formula, space group, system, method, remark, result
Y substituting for Ta in amorphous Ru₅₀Ta₅₀, -, mean over sites, RPBE on r2SCAN geometries, the same calculation in r2SCAN missed its lab check; a learned potential made the glass; only 1 site gave a value; sites were chosen for an easy hop of the host's atom, activation energy of the vacancy hop relative to Ta's own (barrier difference less binding) -1.06 eV
"Cu(100), with half a layer of Cl in fourfold hollows (c(2×2))", -, "reaction Cl* + BuSH → SBu* + HCl (BuSH = butanethiol), 1.01 nm² cell", rev-vdW-DF2//r2SCAN+rVV10, r2SCAN+rVV10 missed its lab check on barriers, activation barrier (from the adsorbed state) 1.16 eV; transition-state energy (relative to the separated reactants) 0.77 eV
β-Si3N4(0001) with 6.0 NH2 and 6.0 NH per nm², -, "etch step (*N)SnF3 + HF(g) + H2O(g) → *NH + H2O(g) + SnF4(g) (HF breaking the last Sn-N back bond, with H2O as the proton's relay; once the site has reacted with 2 HF; Sn in place of the reacting Si atom; the site also has a dative bond to *NH; the site also has a dative bond to *NH2), 1.50 nm² cell", r2SCAN+rVV10, -, zero-point correction to the co-adsorption energy of both molecules before reaction 0.17 eV; zero-point correction to the reaction energy (from the separated reactants to the separated products) 0.05 eV
amorphous SiCN:H with a hydrogen content of 21 at.% (simulation cell Si₄₆N₃₂C₂₆H₂₈), -, "one Ne atom, at one cell's bottleneck, in a ring of 11 Si, 5 C and 6 N atoms, centred 1.83 Å from the nearest atom of the undisturbed glass, closest contact Ne to H 1.97 Å", r2SCAN+rVV10, not checked against measurements; the glass is a bond-switching model, "barrier to permeation (highest point of the easiest path through the glass, relative to the free gas) 0.24 eV; barrier to diffusion (highest point of the easiest path through the glass, relative to the lowest site) 0.39 eV; zero-point correction to the barrier to permeation 0.02 eV"
ZnInGaO₄, "R3m, no. 160", "Er_Zn defect, ordered model, charge +1, no free-carrier scattering, 1e20 defects/cm³, averaged over directions", PBEsol (partly with r2SCAN force constants) + T-matrix and Boltzmann transport, "the same calculation in r2SCAN missed its lab check on dopants that give free carriers; the defect's scattering is probably a little low; the real, disordered material conducts heat much less well", lattice thermal conductivity at 300 K (with only the defect's force-constant change) 20.8 W/(m K)
"o-HfO₂ (Pca2₁, polar)", -, "(101) film at +2% biaxial strain, uniform polarization reversal with oxygen crossing the cation planes, through Pbcm", r2SCAN+rVV10, -, volume per cation site (at the transition state) 33.41 Å³; calculated band gap (at the transition state) 4.74 eV
second transition state in the aqueous cleavage of the Ga-O bond of Ga(OH)2(H2O)-OGa(OH)2(H2O) (a cluster model of Ga2O3) by NH2OH (by its O), -, "3 further explicit waters, etchant at 1 mol/L, a path on which the metal first binds the new group; at this point: 2 H transfers", ωB97M-V/SMD//B3LYP-D4, -, Ga-O Wiberg bond order (bond to the leaving group) 0.64; intrinsic atomic orbital charge on the central Ga 1.34 e; intrinsic atomic orbital charge on the leaving O -0.96 e
amorphous SiO₂ with 4.1 OH/nm², -, "reaction O-H* + Ta(NMe2)5 → O-Ta(NMe2)4* + HNMe2 (Ta(NMe2)5 = pentakis(dimethylamido)tantalum) at a full inhibitor layer of bis(dimethylamino)dimethylsilane (bound by SiMe2(NMe2)2 + H* → SiC4H12N* + C2H7N; 2.1 per nm²), 1.45 nm² cell", r2SCAN+rVV10, an unconfirmed saddle; one patch of a glass that a learned potential made; the slab has a lower form, Bader charge of the reacting O atom at the transition state -1.58 e; Bader charge of the reacting H atom at the transition state 0.52 e; Bader charge of the reacting Ta atom at the transition state 2.61 e; Bader charge of the reacting N atom at the transition state -1.22 e
"m-ZrO₂(-111), clean surface", -, "ligand transfer O* + Hacac → O-H* + acac*, which hands acac to a top Zr atom (originally bonded to 6 O), 1.33 nm² cell", RPBE//r2SCAN+rVV10, not checked against measurements, "adsorption energy before reaction (negative if bound) -0.01 eV; reaction energy (from the separated reactants to the product) -0.50 eV; reaction energy (from the separated reactants to the product, in the surface's lowest form found) -0.78 eV"
Sc₃P₂, "Pnma, no. 62", -, r2SCAN+rVV10//rev-vdW-DF2, "not checked against measurements; counts from a magnetic state of an element, which rev-vdW-DF2 finds nonmagnetic", harmonic free energy of formation at 200 °C (from solid Sc and black phosphorus) -1.431 eV/atom; harmonic free energy of formation at 300 °C (from solid Sc and black phosphorus) -1.427 eV/atom; harmonic free energy of formation at 400 °C (from solid Sc and black phosphorus) -1.422 eV/atom
amorphous Ga2O3, -, "O atom (bonded to 3 Ga; 2.77 Å from the defect) (the higher in coupling of 2 such) at an O vacancy holding one H (charge +1; as H on metal; the missing O was bonded to 4 Ga; nearest metals Ga at 1.8 Å, Ga at 2.1 Å, Ga at 2.2 Å, Ga at 2.3 Å and Ga at 3.4 Å)", r²SCAN, such values missed their lab check; a learned potential made the glass, quadrupole coupling C_Q of ¹⁷O 5.44 MHz; field-gradient asymmetry η 0.43
"one aluminum atom on an unsupported, defect-free monolayer of 1T-HfSe₂", -, -, r2SCAN+rVV10, this method missed its lab check; may not be converged, energy relative to the free atom (at the transition state for passing through) 0.40 eV; energy relative to bulk Al (at the transition state for passing through) 4.13 eV